K3MgFe2F9 in Cmmm / PBE+U / E_f -3.06 eV per atom